Computed values

According to HSE06+D3, TlVO3 (Pbcm) has a formation energy from the elements of -1.93 eV per atom.

At the r²SCAN+rVV10 level, Cl2 O11 Te4 Zr2 (P-1, no. 2) shows a formation energy from the elements of -1.96 eV per atom.

According to r2SCAN, Li2 O3 Po1 (C2/c, no. 15) has a formation energy from the elements of -1.54 eV per atom.

At the HSE06 level, Ga1 Ge1 Mg1 N3 (P2_1, no. 4) shows a formation energy from the elements of -0.60 eV per atom.

According to r²SCAN+rVV10, Tl2SrCl4 (I4/mmm) has a formation energy from the elements of -1.91 eV per atom.

According to r2SCAN, La2 S5 Sn1 (Pbam, no. 55) has a formation energy from the elements of -1.78 eV per atom.

According to r²SCAN+rVV10, Ac1 Ag1 Bi2 (P4/nmm, no. 129) has a formation energy from the elements of -0.68 eV per atom.

At the r²SCAN+rVV10 level, Ba4 Cl1 H1 N2 (P-3m1, no. 164) shows a formation energy from the elements of -1.20 eV per atom.

At the r2SCAN level, CsSbSe2 (R-3m) shows a formation energy from the elements of -0.76 eV per atom.

According to r2SCAN, NaIrS2 (R-3m) has a formation energy from the elements of -0.85 eV per atom.

At the r²SCAN+rVV10 level, Cd1 Na2 O4 Sn1 (Pmn2_1, no. 31) shows a formation energy from the elements of -1.64 eV per atom.

According to r²SCAN+rVV10, Ac1 Ge1 Sb1 (Cmcm, no. 63) has a formation energy from the elements of -0.89 eV per atom.

According to HSE06, Mg4 P2 Te1 (R-3m, no. 166) has a formation energy from the elements of -0.81 eV per atom.

According to r²SCAN+D4, Cl5 Ga1 Nb1 O1 (P-1, no. 2) has a formation energy from the elements of -1.69 eV per atom.

According to r2SCAN, Mo1 P1 Zr1 (P-62m, no. 189) has a formation energy from the elements of -1.07 eV per atom.

At the r²SCAN+rVV10 level, C1 Hf4 N2 S2 (P-3m1, no. 164) shows a formation energy from the elements of -1.69 eV per atom.

At the r2SCAN level, O3 Yb1 Zr1 (R3c, no. 161) shows a formation energy from the elements of -3.56 eV per atom.

According to r2SCAN, NaCl-type YSe has a formation energy from the elements of -2.01 eV per atom.

At the PBEsol level, Sr2MgMoN4 (P3121) shows a formation energy from the elements of -0.98 eV per atom.

At the PBEsol level, Ba3Nb2O7 (I4/mmm) shows a formation energy from the elements of -2.91 eV per atom.

According to r²SCAN+rVV10, Hg2 I6 Pb1 (P1, no. 1) has a formation energy from the elements of -0.45 eV per atom.

At the PBEsol level, CaNiAl2 (Cmcm) shows a formation energy from the elements of -0.48 eV per atom.

According to r2SCAN, Nb1 O6 Tl1 W1 (R3m, no. 160) has a formation energy from the elements of -2.24 eV per atom.

According to r2SCAN, Os1 V2 (P-3m1, no. 164) has a formation energy from the elements of -0.43 eV per atom.

At the r2SCAN level, Li2 Nb1 O6 Sb1 (R3, no. 146) shows a formation energy from the elements of -2.25 eV per atom.

According to r2SCAN, NH4BF4 (Pnma) has a formation energy from the elements of -1.88 eV per atom.

At the r²SCAN+rVV10 level, As1 Na1 Te2 (Cc, no. 9) shows a formation energy from the elements of -0.42 eV per atom.

At the r2SCAN level, Au2 Ba1 Ra2 (P4/mbm, no. 127) shows a formation energy from the elements of -0.60 eV per atom.

At the r2SCAN level, Li1 O3 Sb1 (Pnma, no. 62) shows a formation energy from the elements of -1.81 eV per atom.

According to r2SCAN, Be1 F4 Sn1 (C222_1, no. 20) has a formation energy from the elements of -2.93 eV per atom.

At the r2SCAN level, Hf3 Mg1 N4 (Pm-3m, no. 221) shows a formation energy from the elements of -1.83 eV per atom.

According to r2SCAN, Sb1 Ta3 (Pm-3n, no. 223) has a formation energy from the elements of -0.16 eV per atom.